Simulation summary

Within HSEsol, a sheet of Th2SeS5 in Pm (1 layer) (remark: doubtful) is found to have an electron affinity of 4.07 eV.
Within r²SCAN, a nanosheet of ordered GaTe0.5S0.5 (remark: doubtful) is found to have an electron affinity of 4.36 eV.
Within rSCAN, the CuPt-ordered In0.5Ga0.5P(11-20) surface (8.0 Å thick film) is found to have an electron affinity of 3.98 eV.
Within PBE+D3(BJ), a sheet of W3MoS6Se2 in Cm (2 layers) (remark: doubtful) is found to have an electron affinity of 4.33 eV.
A sheet of hexagonal GaTe in P63/mmc (1 layer) was studied in r2SCAN+D3(BJ), where its electron affinity equals 3.67 eV.
Within r²SCAN, a nanosheet of ZrSSe in #156 (2 layers thick) (remark: doubtful) is found to have an electron affinity of 5.13 eV.
The point defect v_O (q = 0) in a sheet of H2CdO2 (35-atom supercell) was studied in PBE0@PBE (remark: doubtful), where its electron affinity equals 1.15 eV.
the Cd2ZnS2Se(100) surface in #119 (8.1 Å thick film) was studied in GGA-PBEsol, where its electron affinity equals 4.21 eV.
the Ga3AsSb2(11-20) surface in #156 (6.4 Å thick film) was studied in GGA-PBE, where its electron affinity equals 4.52 eV.
Within r²SCAN, a (0001) slab of hexagonal diamond (carbon) (8.3 Å slab, dangling bonds saturated with H) is found to have an electron affinity of 0.45 eV.
the Ruddlesden–Popper LiLaTiO4(100) surface (9.4 Å thick film) was studied in PBEsol+U, where its electron affinity equals 2.15 eV.
Within PBE+D3(BJ), a nanosheet of ordered AlTe0.5Se0.5 in #160 (4 layers thick) (remark: doubtful) is found to have an electron affinity of 3.68 eV.